PBE0-D3(BJ)/SMD//B3LYP-D4 gives Ta-O bond breaking by F⁻(aq) in Ta2O5 modeled as a TaO(OH)2-OTaO(OH)2 cluster (4 further explicit waters, etchant at 1 mol/L, a path on which the metal first binds the new group) (remark: this method missed its lab check; includes the metal's uptake of water; the metal may hold too few waters; forms with a further bridge, which can be much lower, were left out) a ΔG of the reactant complex vs. separated reactants (25 °C) of -68.6 kJ/mol, a relative Gibbs energy of TS1 (Ta-F formation, 25 °C, separated reactants taken as zero) of -47.8 kJ/mol, a relative Gibbs energy of intermediate 1 (bond intact, new group other than H2O on the metal center, 25 °C, separated reactants = 0) of -102.0 kJ/mol, a Gibbs free energy of TS2 (2 H transfers) relative to the separated reactants at 25 °C of -49.5 kJ/mol, a G_rel of intermediate 2 after coordination of a new non-water ligand to the metal and before bond cleavage (25 °C, reference: separated reactants) of -84.0 kJ/mol and a relative Gibbs energy of TS3 (Ta-O scission, 25 °C, separated reactants = 0) of -48.5 kJ/mol. LC-ωPBE-D3(BJ)/SMD//B3LYP-D4 predicts that Sc-O bond breaking by aqueous H2O2 in the Sc(OH)2(H2O)-OSi(OH)3 cluster model of Sc silicate without splitting the etchant's O-O bond (3 further explicit waters, etchant at 1 mol/L, a path on which the metal first binds the new group) (remark: this method missed its lab check; includes the metal's uptake of water; the metal may hold too few waters; forms with a further bridge, which can be much lower, were left out) has a ΔG of the reactant complex vs. separated reactants (25 °C) of -46.7 kJ/mol, a relative Gibbs energy of TS1 (Sc-O formation, 25 °C, separated reactants taken as zero) of -11.9 kJ/mol, a relative Gibbs energy of intermediate 1 (bond intact, new group other than H2O on the metal center, 25 °C, separated reactants = 0) of -32.0 kJ/mol, a Gibbs free energy of TS2 (2 H transfers) relative to the separated reactants at 25 °C of -16.5 kJ/mol, a G_rel of intermediate 2 after coordination of a new non-water ligand to the metal and before bond cleavage (25 °C, reference: separated reactants) of -43.6 kJ/mol and a Gibbs energy ΔG of transition state 3 (involving 2 hydrogen transfers) at 25 °C referenced to the reactants at infinite separation of -15.8 kJ/mol. r2SCAN-D4/SMD//B3LYP-D4 predicts that Ga–O bond cleavage by F⁻ in the gallium silicate cluster model Ga(OH)2(H2O)-OSi(OH)3 in aqueous solution (3 further explicit waters, etchant at 1 mol/L, a path on which the metal first binds the new group) (remark: this method missed its lab check; includes the metal's uptake of water; the metal may hold too few waters; forms with a further bridge, which can be much lower, were left out) has a ΔG of the reactant complex vs. separated reactants (25 °C) of -30.6 kJ/mol, a G(intermediate) − G(separated reactants) at 25 °C (bond intact, new non-aqua ligand on the metal) of -40.5 kJ/mol and a ΔG‡ of TS2 (Ga–O scission with 2 H transfers, 25 °C) measured from the separated reactants of -2.2 kJ/mol. PBE0-D3(BJ)/SMD//B3LYP-D4 gives the Si(OH)3-Si(SiH3)(GeH3)2/H2O etch reaction (SiGe cluster model, Si-Si bond breaking, aqueous) (3 further explicit waters, in pure water, associative path) (remark: this method missed its lab check) a ΔG of the reactant complex vs. separated reactants (25 °C) of -1.3 kJ/mol, a relative Gibbs energy of TS1 (Si-O formation, 25 °C, separated reactants taken as zero) of 60.5 kJ/mol, a G_rel of the 1st intermediate (adduct, T = 25 °C, referenced to separated reactants) of 48.6 kJ/mol, a free-energy change at 25 °C on going from the separated reactants to the second transition state (in which Si–Si breaks and H is transferred) of 76.7 kJ/mol, a free energy of intermediate 2, with the bond cleaved and a new group on the centre, relative to the isolated reactants at 25 °C of 41.1 kJ/mol and a ΔG(separated reactants → product complex) at 25 °C of -70.1 kJ/mol. ωB97M-V/C-PCM//B3LYP-D4 gives the wet-etch step in which HF and H3O⁺ in water jointly break the Ge-Si bond of the SiGe cluster model Ge(SiH3)3-SiH3 (3 further explicit waters, etchant at 1 mol/L, its parts already together, direct path with no adduct) (remark: this method missed its lab check) a ΔG of the reactant complex vs. separated reactants (25 °C) of 40.4 kJ/mol, a transition-state free energy at 25 °C for germanium–fluorine bond formation, germanium–silicon bond cleavage and 3 hydrogen transfers, referenced to infinitely separated reactants of 197.1 kJ/mol and a ΔG(separated reactants → product complex) at 25 °C of 36.9 kJ/mol. LC-ωPBE-D3(BJ)/SMD//B3LYP-D4 predicts that In–N bond scission in InCl2(H2O)-NHIn(OH)2(H2O), a molecular model of InN, via acidic hydrolysis with H3O⁺ in water (3 further explicit waters, etchant at 1 mol/L, hydrolysis) (remark: this method missed its lab check; includes the metal's uptake of water; the metal may hold too few waters; forms with a further bridge, which can be much lower, were left out) has a ΔG of the reactant complex vs. separated reactants (25 °C) of -48.4 kJ/mol, a Gibbs energy of the transition state relative to the separated reactants (In-N breaking and H transfer, 25 °C) of 22.2 kJ/mol and a ΔG(separated reactants → product complex) at 25 °C of -59.7 kJ/mol. PBE0-D3(BJ)/SMD//B3LYP-D4 gives the aqueous oxidation of the Si-Si bond of Si(OH)3-SiH2PH2 (a cluster model of phosphorus-doped silicon) by HO2⁻ (3 further explicit waters, etchant at 1 mol/L, multistep oxidation) (remark: this method missed its lab check) a ΔG of the reactant complex vs. separated reactants (25 °C) of -20.5 kJ/mol, a relative Gibbs energy of TS1 (Si-O formation, 25 °C, separated reactants taken as zero) of 21.5 kJ/mol, a Gibbs free energy of the intermediate (adduct) relative to the separated reactants at 25 °C of 5.5 kJ/mol, a Gibbs free energy change from the separate reactants to transition state 2 (Si–O bond formation, Si–Si and O–O bond rupture, H transfer) at 25 °C of 21.4 kJ/mol and a ΔG(separated reactants → product complex) at 25 °C of -539.4 kJ/mol. PBE0-D3(BJ)/SMD//B3LYP-D4 gives Si–Si bond rupture in aqueous medium with OH⁻ as the etching species (silicon represented by the cluster Si(OH)3–SiF3) (3 further explicit waters, etchant at 1 mol/L, associative path) (remark: this method missed its lab check) a ΔG of the reactant complex vs. separated reactants (25 °C) of -36.7 kJ/mol, a ΔG_TS1 vs. isolated reactants (Si–O bond making plus 2 H transfers, T = 25 °C) of 22.0 kJ/mol, a G_rel of the 1st intermediate (adduct, T = 25 °C, referenced to separated reactants) of -25.4 kJ/mol, a G_rel of the second TS (Si–Si bond rupture, 25 °C, zero at the isolated reactants) of -9.1 kJ/mol, a free energy of intermediate 2, with the bond cleaved and a new group on the centre, relative to the isolated reactants at 25 °C of -59.3 kJ/mol and a relative Gibbs energy of IM3 at 25 °C (bond broken, new group bound to the center, separated reactants = 0) of -1.3 kJ/mol. ωB97M-V/C-PCM//B3LYP-D4 predicts that Ge-O bond breaking by F⁻(aq) in GeO2 modeled as a Ge(OH)3-OGe(OH)3 cluster (2 further explicit waters, etchant at 1 mol/L, associative path) (remark: this method missed its lab check) has a ΔG of the reactant complex vs. separated reactants (25 °C) of -18.5 kJ/mol, a relative Gibbs energy of TS1 (Ge-F formation, 25 °C, separated reactants taken as zero) of -9.9 kJ/mol, a Gibbs free energy of the intermediate (adduct) relative to the separated reactants at 25 °C of -33.6 kJ/mol, a Gibbs energy at 25 °C of the second transition state, where the germanium–oxygen bond breaks, referenced to infinitely separated reactants of 24.7 kJ/mol and a ΔG(separated reactants → product complex) at 25 °C of -31.6 kJ/mol. r2SCAN-D4/SMD//B3LYP-D4 gives hydrolysis of the B-O bond in B(OH)2-OSi(OH)3 (a borosilicate glass cluster model) by water in aqueous solution (4 further explicit waters, in pure water, associative path) (remark: this method missed its lab check) a ΔG of the reactant complex vs. separated reactants (25 °C) of 1.3 kJ/mol, a relative Gibbs energy of TS1 (B-O formation, 25 °C, separated reactants taken as zero) of 30.4 kJ/mol, a G_rel of the 1st intermediate (adduct, T = 25 °C, referenced to separated reactants) of 20.4 kJ/mol, a ΔG of the second intermediate vs. separated reactants (adduct, 25 °C) of 36.6 kJ/mol, a TS3 free energy relative to infinitely separated reactants (B–O scission with 2 H transfers, T = 25 °C) of 41.7 kJ/mol and a ΔG(separated reactants → product complex) at 25 °C of 5.9 kJ/mol. LC-ωPBE-D3(BJ)/SMD//B3LYP-D4 gives the aqueous cleavage of the Zr-O bond of ZrF3-OSi(OH)3 (a cluster model of a silicate of Zr) by OH⁻ (3 further explicit waters, etchant at 1 mol/L, hydrolysis) (remark: this method missed its lab check; includes the metal's uptake of water; the metal may hold too few waters; forms with a further bridge, which can be much lower, were left out) a ΔG of the reactant complex vs. separated reactants (25 °C) of -117.4 kJ/mol, a transition-state Gibbs energy with respect to the separated reactants (Zr–O scission, 25 °C) of -73.0 kJ/mol and a ΔG(separated reactants → product complex) at 25 °C of -96.6 kJ/mol. ωB97M-V/SMD//B3LYP-D4 predicts that Ge-Ge bond cleavage in GeH2(GeH3)-GeH3 (a cluster model of germanium) by HF2⁻ in aqueous solution (1 further explicit water, etchant at 1 mol/L, direct path with no adduct) (remark: this method missed its lab check; with so few waters the separated reactants lie too high, so the etchant seems too reactive) has a ΔG of the reactant complex vs. separated reactants (25 °C) of 31.1 kJ/mol, a Gibbs energy of the transition state relative to the separated reactants (2 Ge-F bonds form, Ge-Ge breaks and H transfer, 25 °C) of 141.0 kJ/mol and a ΔG(separated reactants → product complex) at 25 °C of 35.7 kJ/mol. r2SCAN-D4/SMD//B3LYP-D4 gives the breaking of the W-O bond in a cluster model of WO3, WO2(OH)-OWO2OH, on reaction with HF2⁻ in the aqueous phase (3 further explicit waters, etchant at 1 mol/L, a path on which the metal first binds the new group) (remark: this method missed its lab check; includes the metal's uptake of water; the metal may hold too few waters; forms with a further bridge, which can be much lower, were left out) a ΔG of the reactant complex vs. separated reactants (25 °C) of -60.4 kJ/mol, a relative Gibbs energy of intermediate 1 (bond intact, new group other than H2O on the metal center, 25 °C, separated reactants = 0) of -86.4 kJ/mol, a Gibbs energy change from the separated reactants to transition state 2 (formation of the W–F bond accompanied by hydrogen transfer) at 25 °C of -67.4 kJ/mol, a G_rel of intermediate 2 after coordination of a new non-water ligand to the metal and before bond cleavage (25 °C, reference: separated reactants) of -113.9 kJ/mol and a relative Gibbs energy of TS3 (W-O scission, 25 °C, separated reactants = 0) of -61.3 kJ/mol. ωB97M-V/SMD//B3LYP-D4 gives NH3-mediated Si–N bond hydrolysis in Si(CH3)3–NHSiH3 (SiCN cluster model) in water (3 further explicit waters, etchant at 1 mol/L, associative path) (remark: this method missed its lab check) a ΔG of the reactant complex vs. separated reactants (25 °C) of 30.0 kJ/mol, a relative Gibbs energy of TS1 (Si-O formation, 25 °C, separated reactants taken as zero) of 116.9 kJ/mol, a Gibbs free energy of the intermediate (adduct) relative to the separated reactants at 25 °C of 110.5 kJ/mol and a ΔG(separated reactants → product complex) at 25 °C of -7.0 kJ/mol. r2SCAN-D4/SMD//B3LYP-D4 predicts that Si–Ge bond cleavage in Si(OH)3-GeH3 (SiGe cluster model) by OH⁻ and N(CH3)4⁺ in aqueous solution (3 further explicit waters, etchant at 1 mol/L, its parts already together, associative path) (remark: this method missed its lab check) has a ΔG of the reactant complex vs. separated reactants (25 °C) of -29.6 kJ/mol, a relative Gibbs energy of TS1 (Si-O formation, 25 °C, separated reactants taken as zero) of 30.3 kJ/mol, a G_rel of the 1st intermediate (adduct, T = 25 °C, referenced to separated reactants) of -0.1 kJ/mol, a Gibbs energy at 25 °C of the second transition state, where the silicon–germanium bond breaks, referenced to infinitely separated reactants of 4.2 kJ/mol, a free energy of intermediate 2, with the bond cleaved and a new group on the centre, relative to the isolated reactants at 25 °C of -55.3 kJ/mol and a free energy of the H-transfer transition state TS3 relative to the isolated reactants at 25 °C of -46.9 kJ/mol. ωB97M-V/C-PCM//B3LYP-D4 predicts that the breaking of the Mo-O bond in a cluster model of MoO3, MoO2(OH)-OMoO2OH, on reaction with HF2⁻ in the aqueous phase (4 further explicit waters, etchant at 1 mol/L, a path on which the metal first binds the new group) (remark: this method missed its lab check; includes the metal's uptake of water; the metal may hold too few waters; forms with a further bridge, which can be much lower, were left out) has a ΔG of the reactant complex vs. separated reactants (25 °C) of -23.5 kJ/mol, a relative Gibbs energy of TS1 (Mo-F formation, 25 °C, separated reactants taken as zero) of -13.8 kJ/mol, a relative Gibbs energy of intermediate 1 (bond intact, new group other than H2O on the metal center, 25 °C, separated reactants = 0) of -78.3 kJ/mol, a Gibbs energy change from the separated reactants to transition state 2 (formation of the Mo–F bond accompanied by hydrogen transfer) at 25 °C of -43.1 kJ/mol, a G_rel of intermediate 2 after coordination of a new non-water ligand to the metal and before bond cleavage (25 °C, reference: separated reactants) of -82.0 kJ/mol and a free energy of the H-transfer transition state TS3 relative to the isolated reactants at 25 °C of -59.3 kJ/mol. r2SCAN-D4/SMD//B3LYP-D4 gives the aqueous cleavage of the Si-N bond of Si(CH3)2(NH2)-NHSiH3 (a cluster model of SiCN) by OH⁻ with N(CH3)4⁺ (3 further explicit waters, etchant at 1 mol/L, its parts already together, associative path) (remark: this method missed its lab check) a ΔG of the reactant complex vs. separated reactants (25 °C) of 19.6 kJ/mol, a relative Gibbs energy of TS1 (Si-O formation, 25 °C, separated reactants taken as zero) of 65.8 kJ/mol, a Gibbs free energy of the intermediate (adduct) relative to the separated reactants at 25 °C of 61.9 kJ/mol, a free-energy change from the separated reactants to the second transition state (Si–N bond scission accompanied by hydrogen transfer) at 25 °C of 74.0 kJ/mol and a ΔG(separated reactants → product complex) at 25 °C of -28.7 kJ/mol. ωB97M-V/SMD//B3LYP-D4 gives Si–Ge bond cleavage in Si(GeH3)2(OH)-GeH3 (SiGe cluster model) by HF2⁻ and NH4⁺ in aqueous solution (3 further explicit waters, etchant at 1 mol/L, its parts already together, associative path) (remark: this method missed its lab check) a ΔG of the reactant complex vs. separated reactants (25 °C) of 18.2 kJ/mol, a relative Gibbs energy of TS1 (Si-F formation, 25 °C, separated reactants taken as zero) of 59.5 kJ/mol, a G_rel of the 1st intermediate (adduct, T = 25 °C, referenced to separated reactants) of 43.4 kJ/mol, a free energy of intermediate 2, with the bond cleaved and a new group on the centre, relative to the isolated reactants at 25 °C of 46.3 kJ/mol, a Gibbs energy ΔG of transition state 3 (involving 2 hydrogen transfers) at 25 °C referenced to the reactants at infinite separation of 52.8 kJ/mol and a ΔG(separated reactants → product complex) at 25 °C of -72.1 kJ/mol. PBE0-D3(BJ)/SMD//B3LYP-D4 gives the aqueous oxidation of the Ge-Ge bond of Ge(OGeH3)2(GeH3)-GeH3 (a cluster model of germanium under its native oxide) by H2O2 (3 further explicit waters, etchant at 1 mol/L, multistep oxidation) (remark: this method missed its lab check) a ΔG of the reactant complex vs. separated reactants (25 °C) of 15.1 kJ/mol, a Gibbs free energy of the intermediate (adduct) relative to the separated reactants at 25 °C of 82.0 kJ/mol, a TS2 free energy at 25 °C referenced to infinitely separated reactants (Ge-O bond making, Ge-Ge and O-O bond breaking) of 119.9 kJ/mol and a ΔG(separated reactants → product complex) at 25 °C of -352.7 kJ/mol. PBE0-D3(BJ)/SMD//B3LYP-D4 gives Si-N bond breaking by H2O in the water-solvated SiF3-N(CH3)SiH3 cluster model of SiCN (3 further explicit waters, in pure water, associative path) (remark: this method missed its lab check) a ΔG of the reactant complex vs. separated reactants (25 °C) of 25.8 kJ/mol, a relative Gibbs energy of TS1 (Si-O formation, 25 °C, separated reactants taken as zero) of 42.5 kJ/mol, a G_rel of the 1st intermediate (adduct, T = 25 °C, referenced to separated reactants) of 14.0 kJ/mol, a TS2 free energy referenced to the free reactants (H-transfer step, T = 25 °C) of 45.2 kJ/mol, a ΔG of the second intermediate vs. separated reactants (adduct, 25 °C) of -20.9 kJ/mol and a ΔG(separated reactants → product complex) at 25 °C of -59.7 kJ/mol. ωB97M-V/C-PCM//B3LYP-D4 gives the aqueous cleavage of the Si-N bond of Si(NH2)F2-NHSiH3 (a cluster model of silicon nitride) by HF with HCl (3 further explicit waters, etchant at 1 mol/L, its parts already together, associative path) (remark: this method missed its lab check) a ΔG of the reactant complex vs. separated reactants (25 °C) of 4.5 kJ/mol, a relative Gibbs energy of TS1 (Si-F formation, 25 °C, separated reactants taken as zero) of 8.5 kJ/mol, a G_rel of the 1st intermediate (adduct, T = 25 °C, referenced to separated reactants) of -41.6 kJ/mol, a Gibbs free energy of TS2 (2 H transfers) relative to the separated reactants at 25 °C of -35.9 kJ/mol, a ΔG of the second intermediate vs. separated reactants (adduct, 25 °C) of -53.4 kJ/mol and a G_rel of the 3rd intermediate (adduct, T = 25 °C, zero at isolated reactants) of -114.8 kJ/mol. DLPNO-CCSD(T)/CBS//B3LYP-D4 plus ωB97M-V/SMD solvation predicts that the aqueous oxidation of the Si-P bond of SiH2(OH)-PH2 (a cluster model of phosphorus-doped silicon) by H2O2 with F⁻ (3 further explicit waters, etchant at 1 mol/L, its parts already together, multistep oxidation) (remark: this method missed its lab check) has a ΔG of the reactant complex vs. separated reactants (25 °C) of 10.7 kJ/mol, a ΔG at 25 °C from the separated reactants to the first transition state (Si–O bond formation with hydrogen transfer) of 56.4 kJ/mol, a Gibbs free energy of the intermediate (adduct) relative to the separated reactants at 25 °C of 51.3 kJ/mol, a Gibbs free energy of TS2 relative to separated reactants (P–O formation, Si–P cleavage, O–O cleavage and 2 H transfers, 25 °C) of 69.2 kJ/mol and a ΔG(separated reactants → product complex) at 25 °C of -414.5 kJ/mol. PBE0-D3(BJ)/SMD//B3LYP-D4 predicts that the aqueous oxidation of the Si-H bond of SiH2(SiH3)-H (a cluster model of silicon) by peracetic acid (3 further explicit waters, etchant at 1 mol/L, one-step oxidation) (remark: this method missed its lab check) has a ΔG of the reactant complex vs. separated reactants (25 °C) of 23.6 kJ/mol, an activation Gibbs energy ΔG‡ with respect to separated reactants, Si–O and H–O bonds forming, Si–H and O–O bonds breaking, H transfer, 25 °C of 123.3 kJ/mol and a ΔG(separated reactants → product complex) at 25 °C of -389.6 kJ/mol. r2SCAN-D4/SMD//B3LYP-D4 gives the breaking of the Mo-O bond in a cluster model of MoO3, MoO2(OH)-OMoO2OH, on reaction with OH⁻ in the aqueous phase (4 further explicit waters, etchant at 1 mol/L, hydrolysis) (remark: this method missed its lab check; includes the metal's uptake of water; the metal may hold too few waters; forms with a further bridge, which can be much lower, were left out) a ΔG of the reactant complex vs. separated reactants (25 °C) of -116.7 kJ/mol, a transition-state Gibbs energy with respect to the separated reactants (Mo–O scission, 25 °C) of -68.0 kJ/mol and a ΔG(separated reactants → product complex) at 25 °C of -98.0 kJ/mol.